Relaxed structures from a DFT study of N on O's site next to Si on Hf's site in HfO2 (Pca21); at a 3-fold site of O

They can include metastable forms, forms that only their symmetry keeps from distorting, and reference structures, such as a clean host or a free molecule. Many lattices were held, and may come from another functional. Learned potentials proposed many of the starting structures, and made any amorphous part.

A supercell with the defect (31 Hf, 1 N, 63 O and 1 Si atoms, charge +1), relaxed in r2SCAN:
96
Lattice="10.4922 0 0 0 5.0301 10.1176 5.2461 -10.0602 0" pbc="T T T"
Hf 5.434 -8.893 0.016
Hf 10.662 -8.884 0
Hf 10.674 -3.872 0.035
Hf 5.426 -3.819 0.018
Hf 8.045 -1.184 0.038
Hf 8.048 -6.216 0.055
O 1.414 -0.193 1.227
O 4.002 0.204 1.197
O 6.654 -5.192 1.269
O 11.934 -5.203 1.284
O 4.028 -4.818 1.251
O 9.296 -4.824 1.291
O 6.633 -0.176 1.267
O 9.272 0.216 1.272
O 3.399 -2.161 1.689
O 5.989 -7.85 1.763
O 11.192 -7.866 1.804
O 13.82 -7.188 1.806
O 5.957 -2.824 1.818
O 8.581 -2.156 1.835
O 8.594 -7.162 1.87
O 11.262 -2.835 1.852
Hf 5.08 -6.21 2.496
Hf 7.674 -3.834 2.528
Hf 13.036 -3.782 2.504
Hf 5.029 -1.079 2.512
Hf 10.351 -1.139 2.525
Hf 7.696 1.179 2.517
Hf 10.346 -6.175 2.566
Hf 2.459 1.141 2.578
O 1.078 -0.012 3.681
O 4.031 0.402 3.669
O 6.46 -5.241 3.786
O 11.735 -4.961 3.833
O 3.847 -4.85 3.789
O 9.052 -4.807 3.81
O 6.493 -0.237 3.812
O 9.032 0.189 3.812
O 12.375 -7.844 4.296
O 15.025 -7.201 4.323
O 4.375 -2.27 4.277
O 9.862 -7.088 4.418
O 7.103 -2.859 4.364
N 2.834 -2.256 4.401
O 9.896 -2.169 4.357
O 1.933 2.169 4.376
Hf 8.029 -6.22 5.035
Hf 13.279 -6.19 5.045
Hf 5.42 1.155 5.009
Hf 10.639 1.177 5.024
Hf 5.417 -3.939 5.062
Hf 10.526 -3.91 5.145
Hf 8.05 -1.177 5.055
Si 2.823 -1.225 5.784
O 3.997 -0.05 6.181
O 6.61 -5.27 6.315
O 11.849 -5.283 6.328
O 9.22 -4.873 6.338
O 14.479 -4.839 6.336
O 11.998 -0.327 6.266
O 6.681 -0.212 6.333
O 9.317 0.151 6.336
O 11.236 -2.882 6.837
O 8.595 -2.225 6.846
O 8.561 2.847 6.846
O 5.908 -2.887 6.861
O 5.906 2.077 6.904
O 11.177 2.092 6.899
O 3.325 2.816 6.853
O 3.289 -2.138 7.093
Hf 10.319 -6.261 7.582
Hf 15.55 -6.242 7.602
Hf 12.911 -3.957 7.628
Hf 7.666 -3.879 7.589
Hf 10.299 -1.21 7.612
Hf 2.429 1.209 7.636
Hf 7.711 1.157 7.604
Hf 5.169 -1.189 7.668
O 6.455 -5.227 8.831
O 9.089 -4.836 8.813
O 11.703 -0.203 8.843
O 3.863 0.198 8.805
O 11.706 -5.24 8.853
O 14.334 -4.869 8.863
O 6.488 -0.181 8.886
O 9.087 0.172 8.874
O 12.416 -2.884 9.412
O 7.167 -2.847 9.362
O 9.782 -2.176 9.398
O 1.92 2.16 9.393
O 7.178 2.176 9.4
O 9.797 2.847 9.419
O 4.544 2.864 9.364
O 4.574 -2.148 9.451
Hf 13.29 -1.178 10.105
Hf 2.8 3.889 10.082

A supercell with the defect (31 Hf, 1 N, 63 O and 1 Si atoms, charge +1), relaxed in HSE06:
96
Lattice="10.4922 0 0 0 5.0301 10.1176 5.2461 -10.0602 0" pbc="T T T"
Hf 5.433 -8.887 0.026
Hf 10.661 -8.879 0.008
Hf 10.672 -3.868 0.045
Hf 5.426 -3.814 0.027
Hf 8.044 -1.189 0.044
Hf 8.045 -6.218 0.059
O 1.426 -0.179 1.232
O 4.016 0.19 1.197
O 6.666 -5.181 1.274
O 11.945 -5.191 1.286
O 4.038 -4.825 1.258
O 9.307 -4.834 1.294
O 6.645 -0.164 1.27
O 9.282 0.206 1.274
O 3.408 -2.171 1.684
O 11.201 -7.856 1.794
O 5.996 -7.838 1.753
O 13.829 -7.197 1.795
O 5.97 -2.813 1.804
O 11.273 -2.823 1.844
O 8.591 -2.169 1.821
O 8.604 -7.173 1.856
Hf 5.079 -6.213 2.504
Hf 7.673 -3.829 2.538
Hf 13.038 -3.78 2.511
Hf 5.032 -1.079 2.517
Hf 10.35 -1.141 2.532
Hf 7.698 1.184 2.524
Hf 10.343 -6.18 2.571
Hf 2.46 1.146 2.587
O 1.066 0 3.678
O 4.031 0.402 3.665
O 6.446 -5.231 3.791
O 3.835 -4.861 3.795
O 11.72 -4.947 3.835
O 9.039 -4.819 3.814
O 6.488 -0.226 3.814
O 9.023 0.179 3.814
O 12.366 -7.832 4.284
O 15.015 -7.213 4.312
O 4.371 -2.28 4.258
O 9.887 -2.182 4.343
O 7.169 -7.879 4.361
O 9.851 -7.096 4.406
O 7.096 -2.85 4.353
N 2.867 -2.25 4.4
Hf 8.026 -6.225 5.044
Hf 5.42 1.157 5.009
Hf 10.637 1.18 5.027
Hf 13.278 -6.194 5.055
Hf 5.414 -3.935 5.07
Hf 8.048 -1.179 5.062
Hf 10.515 -3.911 5.152
Si 2.835 -1.226 5.788
O 4.023 -0.071 6.178
O 6.616 -5.259 6.319
O 11.853 -5.277 6.332
O 9.225 -4.887 6.343
O 14.486 -4.849 6.341
O 12.021 -0.318 6.271
O 6.696 -0.202 6.338
O 9.333 0.137 6.336
O 11.244 -2.872 6.819
O 8.604 -2.239 6.833
O 3.331 2.801 6.842
O 8.57 2.835 6.834
O 5.915 -2.877 6.851
O 0.692 2.103 6.888
O 5.916 2.089 6.89
O 3.295 -2.149 7.088
Hf 10.316 -6.268 7.589
Hf 15.548 -6.243 7.611
Hf 12.905 -3.955 7.634
Hf 7.664 -3.877 7.597
Hf 10.299 -1.217 7.618
Hf 7.708 1.161 7.611
Hf 5.168 -1.194 7.677
Hf 2.422 1.215 7.651
O 6.441 -5.215 8.836
O 9.072 -4.849 8.817
O 11.686 -0.191 8.847
O 3.846 0.184 8.807
O 11.689 -5.227 8.856
O 14.317 -4.882 8.866
O 6.472 -0.168 8.889
O 9.072 0.159 8.875
O 12.404 -2.871 9.399
O 7.155 -2.833 9.35
O 4.564 -2.158 9.443
O 9.771 -2.188 9.386
O 1.907 2.173 9.385
O 7.167 2.189 9.387
O 4.532 2.849 9.353
O 9.787 2.836 9.408
Hf 13.288 -1.181 10.111
Hf 2.798 3.887 10.093

A supercell with the defect (31 Hf, 1 N, 63 O and 1 Si atoms, charge +1), relaxed in PBEsol:
96
Lattice="10.4922 0 0 0 5.0301 10.1176 5.2461 -10.0602 0" pbc="T T T"
Hf 5.435 -8.893 0.014
Hf 10.675 -3.873 0.034
Hf 5.426 -3.819 0.015
Hf 8.047 -1.184 0.035
Hf 8.049 -6.216 0.054
O 1.412 -0.194 1.233
O 3.999 0.208 1.201
O 6.651 -5.193 1.273
O 11.932 -5.205 1.288
O 4.025 -4.815 1.256
O 9.293 -4.822 1.296
O 6.63 -0.177 1.27
O 9.271 0.218 1.275
O 3.399 -2.158 1.688
O 5.99 -7.853 1.763
O 11.191 -7.868 1.801
O 13.82 -7.186 1.804
O 5.958 -2.825 1.814
O 11.261 -2.837 1.85
O 8.58 -2.154 1.833
O 8.593 -7.162 1.871
Hf 5.078 -6.21 2.493
Hf 7.671 -3.834 2.525
Hf 13.036 -3.782 2.501
Hf 5.029 -1.075 2.507
Hf 10.35 -1.138 2.522
Hf 7.694 1.179 2.514
Hf 10.345 -6.175 2.564
Hf 2.457 1.138 2.578
O 1.081 -0.019 3.689
O 4.028 0.395 3.677
O 6.462 -5.245 3.789
O 11.737 -4.965 3.837
O 3.849 -4.848 3.793
O 9.052 -4.805 3.814
O 6.496 -0.238 3.814
O 9.034 0.193 3.815
O 12.374 -7.844 4.292
O 15.023 -7.198 4.319
O 4.371 -2.273 4.27
O 9.861 -7.088 4.416
O 7.097 -2.859 4.36
N 2.853 -2.27 4.389
O 9.891 -2.169 4.354
O 1.931 2.166 4.375
Hf 8.031 -6.22 5.033
Hf 13.279 -6.188 5.041
Hf 5.424 1.153 5.008
Hf 10.637 1.179 5.023
Hf 5.419 -3.943 5.06
Hf 10.525 -3.911 5.144
Hf 8.053 -1.177 5.052
Si 2.817 -1.227 5.776
O 3.995 -0.04 6.192
O 6.61 -5.272 6.32
O 11.846 -5.283 6.332
O 9.22 -4.872 6.343
O 14.479 -4.839 6.341
O 11.987 -0.319 6.273
O 6.679 -0.213 6.335
O 9.312 0.154 6.341
O 11.242 -2.876 6.829
O 8.597 -2.223 6.843
O 8.56 2.849 6.843
O 5.909 -2.887 6.859
O 5.906 2.075 6.902
O 11.175 2.091 6.899
O 3.324 2.821 6.853
O 3.292 -2.138 7.1
Hf 10.318 -6.26 7.58
Hf 15.549 -6.241 7.601
Hf 12.91 -3.959 7.624
Hf 7.663 -3.879 7.587
Hf 10.298 -1.207 7.611
Hf 2.429 1.207 7.634
Hf 7.71 1.156 7.601
Hf 5.168 -1.187 7.667
O 6.456 -5.227 8.836
O 9.092 -4.833 8.817
O 11.704 -0.204 8.848
O 3.865 0.201 8.813
O 11.707 -5.241 8.857
O 14.335 -4.866 8.868
O 6.49 -0.181 8.89
O 9.088 0.174 8.88
O 12.415 -2.884 9.408
O 7.167 -2.848 9.36
O 9.781 -2.174 9.395
O 1.919 2.159 9.392
O 7.177 2.176 9.396
O 9.796 2.849 9.416
O 4.544 2.867 9.363
O 4.575 -2.145 9.453
Hf 10.663 -3.854 10.114
Hf 13.29 -1.176 10.102
Hf 2.8 3.89 10.079

A supercell with the defect (31 Hf, 1 N, 63 O and 1 Si atoms, charge +1), relaxed in RPBE:
96
Lattice="10.4922 0 0 0 5.0301 10.1176 5.2461 -10.0602 0" pbc="T T T"
Hf 5.436 -8.895 0.005
Hf 8.054 -6.214 0.048
Hf 10.68 -3.875 0.021
Hf 5.428 -3.824 0.006
Hf 8.051 -1.18 0.03
O 4.013 -4.805 1.243
O 1.4 -0.211 1.223
O 3.986 0.225 1.197
O 6.639 -5.206 1.261
O 11.917 -5.22 1.279
O 9.281 -4.807 1.285
O 6.615 -0.195 1.262
O 9.259 0.232 1.266
O 3.381 -2.141 1.702
O 5.976 -7.871 1.784
O 11.176 -7.883 1.821
O 13.804 -7.171 1.826
O 5.934 -2.845 1.845
O 8.578 -7.144 1.894
O 11.243 -2.854 1.87
O 8.565 -2.134 1.859
Hf 5.08 -6.208 2.486
Hf 7.674 -3.835 2.517
Hf 13.03 -3.781 2.496
Hf 5.022 -1.079 2.507
Hf 10.355 -1.134 2.518
Hf 7.691 1.175 2.508
Hf 10.347 -6.17 2.557
Hf 2.459 1.135 2.572
O 1.108 -0.042 3.693
O 4.025 0.391 3.68
O 6.479 -5.256 3.779
O 11.756 -4.982 3.829
O 3.864 -4.833 3.781
O 9.072 -4.787 3.803
O 6.5 -0.254 3.807
O 9.049 0.205 3.805
O 12.391 -7.866 4.315
O 15.043 -7.181 4.342
O 4.352 -2.253 4.32
O 9.882 -7.073 4.437
O 7.111 -2.87 4.381
N 2.798 -2.289 4.401
O 9.913 -2.148 4.379
O 1.952 2.149 4.4
Hf 8.035 -6.214 5.024
Hf 13.283 -6.187 5.031
Hf 8.057 -1.175 5.044
Hf 5.421 1.153 5.006
Hf 10.645 1.172 5.016
Hf 5.421 -3.942 5.053
Hf 10.546 -3.904 5.132
Si 2.803 -1.227 5.762
O 3.957 -0.015 6.183
O 6.601 -5.284 6.31
O 11.844 -5.291 6.321
O 9.215 -4.85 6.329
O 14.471 -4.825 6.329
O 11.963 -0.336 6.257
O 6.66 -0.225 6.322
O 9.295 0.172 6.331
O 5.895 -2.901 6.879
O 11.229 -2.892 6.856
O 8.579 -2.199 6.867
O 5.887 2.055 6.927
O 11.162 2.071 6.918
O 3.31 2.845 6.874
O 8.543 2.867 6.865
O 3.279 -2.121 7.099
Hf 10.322 -6.254 7.572
Hf 15.553 -6.242 7.592
Hf 12.918 -3.958 7.617
Hf 7.667 -3.878 7.58
Hf 10.3 -1.201 7.602
Hf 2.438 1.199 7.614
Hf 7.713 1.154 7.594
Hf 5.166 -1.18 7.652
O 11.728 -5.258 8.848
O 6.473 -5.242 8.824
O 9.113 -4.817 8.806
O 11.727 -0.22 8.835
O 3.886 0.219 8.801
O 14.356 -4.851 8.858
O 6.51 -0.2 8.878
O 9.108 0.19 8.869
O 7.188 -2.869 9.385
O 12.437 -2.904 9.432
O 9.803 -2.155 9.415
O 1.942 2.14 9.406
O 7.199 2.155 9.423
O 4.567 2.888 9.385
O 9.815 2.867 9.438
O 4.591 -2.129 9.465
Hf 10.666 -3.859 10.107
Hf 13.293 -1.173 10.096
Hf 2.802 3.89 10.067
